{"formula": "SiO2 (amorphous, OH coverage 4.1 nm⁻²)", "case": "reaction O-H* + O-Sn(OMe)3* → (O)2Sn(OMe)2* + MeOH (later ligand exchange; following O-H* + Sn(OMe)4 → O-Sn(OMe)3* + MeOH; the grafted Sn is bonded to one O and one OH of the surface), lateral cell size 1.45 nm²", "xc": "transition-state theory on RPBE//r²SCAN+rVV10", "remark": "r2SCAN+rVV10 missed its lab check on barriers; one patch of a glass that a learned potential made", "log₁₀ k at 100 °C (barrier crossing, k in s⁻¹)": 5.7, "log₁₀ k at 200 °C (barrier crossing, k in s⁻¹)": 7.2, "log₁₀ k at 300 °C (barrier crossing, k in s⁻¹)": 8.1, "log₁₀ k at 400 °C (barrier crossing, k in s⁻¹)": 8.8}
{"formula": "β-Si3N4(10-10) with surface group densities of 4.5 nm⁻² for NH2 and 4.5 nm⁻² for NH", "case": "etch step (*N)2Si(OH)2 + H2O(g) + H2O(g) → (*N)Si(OH)3 + *NH + H2O(g) (H2O breaking the Si-N back bond, with a second H2O as the proton's relay; once the site has reacted with 1 H2O), 1.32 nm² slab model", "xc": "transition-state theory on r²SCAN+rVV10", "remark": "this method missed its lab check on barriers", "log10 of the rate constant in s⁻¹ for reaction from the adsorbed state at 25 °C": -30.4, "log10 of the rate constant in s⁻¹ for reaction from the adsorbed state at 250 °C": -12.6, "log10 of the rate constant in s⁻¹ for reaction from the adsorbed state at 600 °C": -3.2}